Simulation summary

At the vdW-DF-cx level, AgNCO in P2_1/m shows a calculated widest gap near the Fermi level of 3.191 eV and a calculated gap between filled and empty levels of 3.191 eV.

At the r2SCAN meta-GGA level, carbon replacing nitrogen (C_N) (site 2 of 3) in Ga2AlN3 in Cc (1 in 24) shows a net spin moment of the cell of 1 μB and a largest spin moment on one atom of 0.416 μB.

According to DFT (PBEsol), the (110) Y2CoAl surface in P4/mmm (4.8 Å film) has a density of states within about 0.2 eV of the Fermi level of 1.172 states/eV per atom and a largest spin moment on one atom of 0.705 μB.

According to r2SCAN meta-GGA, a neutral missing aluminum atom (V_Al) (next to 4 Al, 4 Cu and 4 Pt) in Pt3Cu2Al3 in P4mm (32-atom cell) has a mean outward shift of the defect site's first shell of neighbours of -0.042 Å and a largest shift of a host atom of 0.170 Å.

At the PET-MAD-S 1.6 (machine-learned potential) level, a neutral native mercury interstitial (Hg_i) in MgHgZn4Te6 in Cm (36-atom cell, from the pure elements) shows a defect formation energy of 1.51 eV.

At the HISS level, the (100) surface of Ag4Zn3 in I4/mmm (6.1 Å film) (remark: doubtful: the cells may differ in a second way, such as a distortion that only some of them made, so their differences needn't come from the stated change) shows a density of states within about 0.2 eV of the Fermi level of 0.304 states/eV per atom.

According to MS0, the (010) CdHg4SSe4 surface in Imm2 (8.6 Å film) (remark: doubtful: it includes the strain energy of another functional's geometry) has a surface energy of 0.17 J/m².

At the r2SCAN meta-GGA level, SrIrCuO5 in C2/c shows a density of states within about 0.4 eV of the Fermi level of 0.527 states/eV per atom, a spin polarisation near the Fermi level of 9.04 % and a largest spin moment on one atom of 0.549 μB.

According to HSE06 hybrid DFT, niobium replacing molybdenum (Nb_Mo) (site 1 of 4) in Mo3RuN4 in P-6m2 (5.56% Nb) (remark: doubtful: the cells may differ in a second way, such as a distortion that only some of them made, so their differences needn't come from the stated change) has a density of states within about 0.4 eV of the Fermi level of 0.385 states/eV per atom.

At the HSE06 hybrid DFT level, the (11-20) NiCu2Al surface in R3m (3.9 Å film) shows a density of states within about 0.2 eV of the Fermi level of 0.385 states/eV per atom.

According to sX-LDA, the (11-20) surface of Ga3AlP3Sb in R3m (6.0 Å film) (remark: doubtful: it includes the strain energy of another functional's geometry) has a surface energy of 0.86 J/m².

At the DFT (PBEsol) level, a neutral titanium antisite on the zirconium site (Ti_Zr) in ZrTi4Fe5 in P4/mmm (40-atom cell) (remark: doubtful) shows a density of states within about 0.4 eV of the Fermi level of 0.563 states/eV per atom.

At the HSE06 hybrid DFT level, the (100) Ba2UCuO6 surface in I4/m (8.5 Å film) shows a net moment of 0.07 μB per atom.

According to r2SCAN meta-GGA, As substituting for Se (site 2 of 2) in Pb4SSe3 in P4/mmm (1 in 12) has a substitution energy of 1.75 eV.

At the DFT (PBEsol) level, the (010) Sr3Al2Sn4 surface in C2/m (9.1 Å film) shows a calculated band gap of 0.00 eV.

According to DFT (PBEsol), the (11-20) Co3Cu4 surface in R3m (3.7 Å film) has a density of states within about 0.2 eV of the Fermi level of 0.794 states/eV per atom and a largest spin moment on one atom of 1.904 μB.

At the PBEsol+SOC level, the (100) NpNi2Ge2 surface in I4/mmm (6.0 Å film) (remark: not the ground state; doubtful) shows a surface energy of 1.62 J/m².

According to DFT-LDA, the (110) NiAu2 surface in I4/mmm (8.0 Å film) has a work function of 5.30 eV.

According to r2SCAN+SOC, indium replacing ruthenium (In_Ru) (site 1 of 2) in 9R-BaRuO3 (1 in 6) has a density of states within about 0.4 eV of the Fermi level of 0.562 states/eV per atom.

According to r2SCAN meta-GGA, the (100) PtPdZn4 surface in C2/m (16.2 Å film) has a density of states within about 0.2 eV of the Fermi level of 0.272 states/eV per atom.

At the HSE06 hybrid DFT level, Al5P4Sb in Cm shows a volume of 22.0 Å³ per atom.

According to optB88-vdW, a neutral palladium antisite on the platinum site (Pd_Pt) (7-fold site) in SrCa2Pt8Pd in C2/m (36-atom cell, from the pure elements) (remark: doubtful: it includes the strain energy of another functional's geometry) has a defect formation energy of 0.34 eV.

According to DFT-LDA, Sn substituting for Bi (site 2 of 2) in CuBi4Te7 in P-3m1 (1 in 12) has a substitution energy of 0.02 eV.

At the DFT-LDA level, the (11-20) ZrFeSb surface in P6_3mc (10.8 Å film) shows a net moment of 0.42 μB per atom.